Calculated properties

Calculations on monoclinic Al5CuNi2 (P2) with LDA yield a near-Fermi-level density of states (DOS, window half-width ≈ 0.4 eV) of 0.313 states/eV per atom.
Calculations on As substituting for O in delafossite ScCuO2 (R-3m) (3.85% As) with r2SCAN yield a net μ_spin per cell of 1 μB and a largest on-site spin moment of 0.172 μB.
With r2SCAN, we obtain for the (100) surface plane of tetragonal InAg2Au (I-4m2) (6.3 Å film) a ⟨dNN⟩ of 2.882 angstrom, a geometric slab thickness excluding atomic radii of 4.664 angstrom and a min. internuclear distance of 2.833 angstrom.
Calculations on the (001) surface plane of orthorhombic Cu2BaS2 (Pnma) (15.3 Å film) with SevenNet-l3i5+D3(BJ) (machine-learned potential) yield an E_surf of 0.8 J m-2.
Calculations on Br substituting for Se (site 4 of 4) in Pt5PdSe12 (C2/m) (1 in 24) with vdW-DF yield a near-Fermi-level density of states (DOS, window half-width ≈ 0.4 eV) of 0.212 states/eV per atom.
With r2SCAN-L, we obtain for As replacing P (next to 1 B) in trigonal AlInBP3 (P3m1) (1 in 27) (remark: doubtful: it includes the strain energy of another functional's geometry) a substitutional energy of 0.6 eV.
Calculations on Cu replacing Cd in orthorhombic ZnCdMg2Te4 (Amm2) (1 in 4) with PBEsol (remark: doubtful) yield a net μ_spin per cell of 0.066 μB and a largest on-site spin moment of 0.015 μB.
Calculations on the (110) surface plane of β-PbO2 (14.1 Å film) with r2SCAN yield an E_surf of 0.8 J m-2.
Calculations on Ta replacing vanadium (4-fold site) in tetragonal VSc2O5 (I-4) (1 in 5) with r2SCAN+rVV10 yield a net μ_spin per cell of 5 μB and a largest on-site spin moment of 1.013 μB.
With HSE06+D3(BJ), we obtain for monoclinic ReMo2S5Te (Cm) (remark: doubtful: it includes the strain energy of another functional's geometry) an E_f of -0.7 eV atom⁻¹.
With M08-HX, we obtain for orthorhombic In2ScN3 (Immm) a theoretical E_gap of 4.8 eV.
Calculations on Pb replacing Ge in cubic Mg2GeO4 (Fd-3m) (1 in 8) with optPBE-vdW yield a substitutional energy of 3.0 eV.
Calculations on the (10-10) surface plane of trigonal SrBa2S3 (P-3m1) (3.8 Å film) with SCAN yield a CBM depth below vacuum of 1.7 eV.
Calculations on the (100) surface plane of tetragonal Al3AsSb2 (I-4m2) (4.3 Å film) with PBEsol yield an ionization energy of 5.1 eV.
With r2SCAN, we obtain for the (110) surface plane of C49-TiSi2 (17.0 Å film) an E_surf of 1.9 J m-2.
With r2SCAN+SOC, we obtain for the (100) surface plane of tetragonal Zr4NS (I4_1md) (7.9 Å film) a near-Fermi-level density of states (DOS, window half-width ≈ 0.2 eV) of 0.845 states/eV per atom.